DFT results

Within PET-MAD-S 1.6 (machine-learned potential), BaCaAg2As2 [P-3m1] is found to have a V/N of 25 Å³ per atom. Within PBEsol, Ba2AuAlO4 [P4/mmm] (remark: doubtful) is found to have an electron band mass of 1.01 mₑ. RuRh2Zn [I-4m2] was studied in PBEsol (remark: without LO-TO splitting), where its highest phonon wavenumber at q = 0 (without LO–TO splitting) equals 257 cm-1. Within r2SCAN, CaMgYWO6 [Cm] is found to have an a-axis length of 9.482 angstrom, a cell parameter along the b axis of 5.814 angstrom, a unit-cell parameter c of 5.447 angstrom, a theoretical density of 5.758 g/cm³, a nearest-neighbor distance averaged over all atoms of 2.029 angstrom and a conventional unit-cell parameter β of 123.7 °.